Computed values

crystal & symmetry & theory & formation energy [eV per atom] \\
\hline
Ba$_2$TiSnO$_6$ & Fm$\bar{3}$m & PBEsol & -2.8 \\